## ordered Si₀.₅Ge₀.₅C (P4/mmm, tetragonal), (110)-oriented surface, d_slab = 4.2 Å
MACE-MPA-0 (machine-learned potential) results
γ_surf: 0.36 J m⁻²